First-principles data

Crystal	Case	Functional	Remark	Final-state (screening) part of the Zn 2p3/2 shift (relative to the substrate's own line) [eV]
hydroxylated wurtzite ZnO(0001), with 5.6 bridging OH per nm²	surface Zn atom (bonded to 3 O, and to Cl of the adsorbate; 1.4 Å below the adsorbate-free surface's top heavy atom; one of 2 alike) beside reacted HCl (split into Cl (on Zn) and H (on O)), coverage 0.92 per nm²	r²SCAN ΔSCF on r²SCAN+rVV10 geometries	its lab check passed, but had no case like this; the slab has an unscreened polarization field; other products may be lower	0.06